First-principles data

Q: What does hybrid DFT (HSE06) give for Au4 Bi1 Sb1 Sr4 (P4/m, tetragonal) (remark: doubtful: it includes the strain energy of another functional's geometry)?
A: The energy of mixing from Sr2Au2Bi and Sr2Au2Sb in the P4/mbm structure is 3.103 meV/atom.